First-principles data

Q: What does PBE0-D3(BJ)//ωB97X-D3(BJ) give for gaseous Br2 (name: bromine)?
A: The first vertical ionization energy is 10.33 eV and the IP_ad is 10.27 eV.

Task: estimate the rev-vdW-DF2 result for the reaction I2* → 2 I* on Si-terminated CoSi2(111) (remark: not checked against measurements).
Answer: Δ<sub>r</sub>E for separately adsorbed species -1.68 eV

Task: estimate the transition-state theory on ωB97M-V//r2SCAN+rVV10 result for Mo(CO)6 adsorbed on a full inhibitor layer of aniline (bound by aniline + OH* → C6H6N* + H2O; 4.5 per nm²), less one molecule per cell, on amorphous Al<sub>2</sub>O<sub>3</sub> with 7.2 OH/nm² (1.11 nm² surface unit cell) (remark: not checked against measurements; one patch of a glass that a learned potential made; the slab has a lower form; with estimated vibrations).
Answer: Arrhenius activation energy of molecular desorption at 250 °C 0.39 eV, log10(k<sub>des</sub>/s⁻¹) for molecular desorption at 150 °C 11.8 and log10(k<sub>des</sub>/s⁻¹) for molecular desorption at 250 °C 12.7

Task: estimate the a collision-limit estimate on PBE0-D3(BJ) result for the gas-phase reaction Mo(CO)5(OH2) → Mo(CO)5 + H2O (remark: not checked against measurements).
Answer: upper bound on log10(k∞/s⁻¹) at 200 °C 8.1, upper bound on log10(k∞/s⁻¹) at 300 °C 9.5 and upper bound on log10(k∞/s⁻¹) at 400 °C 10.5